First-principles data

1. SiO₂/4H-SiC(112̄0), Si atom (bonded to 4 C at 1.87 to 1.93 Å; 3.0 Å from the defect's centre; 3.8 Å into the 4H-SiC from the interface) at a Si vacancy (charge +1; spin moment 1 μB; 2.2 Å into the 4H-SiC from the interface) in a stack: r2SCAN ΔSCF on HSE06 geometries (remark: atoms' shifts narrowly missed their lab check; one small model of the interface; the mean of any spin-split line; includes a wider rearrangement of the stack; atoms move off their sites; the frozen core made Si's shifts 12% too large in test molecules) defect-induced shift in the Si 2p binding energy of the same atom 0.49 eV
2. SiO2 on the polar faces of GaN, Si atom (bonded to 3 O at 1.63 to 1.64 Å and 1 Si at 2.37 Å; 1.4 Å from the defect's centre; 2.6 Å into the amorphous SiO2 from the interface at the Ga face (0001) of GaN) at an O vacancy (charge 0; 2.5 Å into the amorphous SiO2 from the interface at the Ga face (0001) of GaN) in a stack: HSE06 ΔSCF (remark: atoms' shifts narrowly missed their lab check; one small model of the interface; the frozen core made Si's shifts 12% too large in test molecules) defect-induced shift in the Si 2p binding energy of the same atom -0.58 eV
3. HfO₂ on Si(001) with an interfacial SiO₂ layer, Si atom (bonded to 3 O at 1.61 to 1.65 Å and 1 Si at 2.38 Å; 1.3 Å from the defect's centre; 1.7 Å into the amorphous SiO2 from the SiO2/HfO2 interface nearest the channel's upper face) at an O vacancy (charge 0; 1.6 Å into the amorphous SiO2 from the SiO2/HfO2 interface nearest the channel's upper face) in a stack: HSE06 ΔSCF (remark: atoms' shifts narrowly missed their lab check; one small model of the interface; the frozen core made Si's shifts 12% too large in test molecules) defect-induced shift in the Si 2p binding energy of the same atom -0.39 eV
4. SiO2 on Si(001), Si atom (bonded to 3 O at 1.64 to 1.69 Å and 1 S at 2.00 Å; bonded to the added S; 3.1 Å into the amorphous SiO2 from the interface) at a Si dangling bond (backed by three O) with added S (charge -1; 2.9 Å into the amorphous SiO2 from the interface) in a stack: HSE06 ΔSCF (remark: atoms' shifts narrowly missed their lab check; one small model of the interface; the frozen core made Si's shifts 12% too large in test molecules) defect-induced shift in the Si 2p binding energy of the same atom -1.54 eV
5. 4H-silicon carbide, V_C-Ti_Si pair, 4H polytype, charge +2, on the C site with 4 Si at 1.88 to 1.90 Å and the Si site with 4 C at 1.88 to 1.89 Å, atom: Si with 3 C at 1.84 to 1.86 Å, 2.0 Å from the defect: HSE06 ΔSCF on r2SCAN geometries (remark: such values missed their lab check; the frozen core may make Si's shifts 10 to 20% too large) Si 2p XPS chemical shift vs. the equivalent site in the defect-free crystal 1.04 eV, Si 2p XPS chemical shift vs. the mean of all silicon sites in the defect-free crystal 1.05 eV
6. Hf0.5Zr0.5O2/SiO2 on Si(001), Si atom (bonded to 4 O at 1.60 to 1.68 Å; 4.1 Å from the defect's centre; 0.9 Å into the amorphous SiO2 from the SiO2/Hf0.5Zr0.5O2 interface nearest the channel's lower face) at interstitial H (charge +1; 1.2 Å into the amorphous SiO2 from the SiO2/Hf0.5Zr0.5O2 interface nearest the channel's lower face) in a stack: HSE06 ΔSCF (remark: atoms' shifts narrowly missed their lab check; one small model of the interface; the frozen core made Si's shifts 12% too large in test molecules) defect-induced shift in the Si 2p binding energy of the same atom 0.30 eV
7. HfO₂/SiO₂ on (001) Si₀.₇₅Ge₀.₂₅ coherently strained to silicon, Si atom (bonded to 1 H at 1.47 Å, 2 Si at 2.34 to 2.35 Å and 1 Ge at 2.39 Å; bonded to the added H; 1.5 Å into the Si0.75Ge0.25 from the Si0.75Ge0.25/SiO2 interface at the channel's upper face) at a Si vacancy with added 4 H (charge 0; 3.0 Å into the Si0.75Ge0.25 from the Si0.75Ge0.25/SiO2 interface at the channel's upper face) in a stack: r2SCAN ΔSCF on HSE06 geometries (remark: atoms' shifts narrowly missed their lab check; one small model of the interface; the alloy is an ordered stand-in; the frozen core made Si's shifts 12% too large in test molecules) defect-induced shift in the Si 2p binding energy of the same atom -0.07 eV
8. ZrO2/SiO2 on Si(001), Si atom (bonded to 1 H at 1.58 Å and 3 Si at 2.35 to 2.39 Å; bonded to the added H; 1.9 Å into the Si from the Si/SiO2 interface at the channel's upper face) at interstitial H (charge +1; 0.9 Å into the Si from the Si/SiO2 interface at the channel's upper face) in a stack: HSE06 ΔSCF (remark: atoms' shifts narrowly missed their lab check; one small model of the interface; the frozen core made Si's shifts 12% too large in test molecules) Si 2p binding energy shift with respect to the average in the interior of defect-free silicon 1.16 eV